Calculated properties

Task: estimate the MACE-MPA-0 (machine-learned potential) result for LuTiO2S in P4/mmm.
Answer: formation energy from the elements -2.4 eV per atom

Q: What does GGA-PBEsol give for Sm2AuAgSb4 in P-4m2 (remark: not the ground state)?
A: The formation energy from the elements is -0.7 eV per atom.

Task: estimate the PET-OMat-S (machine-learned potential) result for rhombohedral ordered In0.5Al0.5Sb0.25As0.75 in R3m, #160.
Answer: formation energy from the elements -0.3 eV per atom

Q: What does PET-OMAD-S (machine-learned potential) give for cubic ReMo in Pm-3m, #221?
A: The formation energy from the elements is 0.1 eV per atom.

Task: estimate the LAK result for monoclinic ordered ZnTe0.75S0.25 in Cm, #8 (ordered, space group P1, 46% unlike pairs) (remark: doubtful: it includes the strain energy of another functional's geometry).
Answer: formation energy from the elements -0.7 eV per atom

Q: What does MACE-MPA-0 (machine-learned potential) give for trigonal ordered VSe1.5Te0.5 in P3m1, #156 (remark: doubtful: it includes the strain energy of another functional's geometry)?
A: The formation energy from the elements is -0.6 eV per atom.

Task: estimate the GGA-PBEsol result for tetragonal ZrHgO2Se in P4/mmm, #123.
Answer: formation energy from the elements -1.7 eV per atom

Q: What does LDA give for cubic Pd2SbHg in Fm-3m, #225?
A: The formation energy from the elements is -0.3 eV per atom.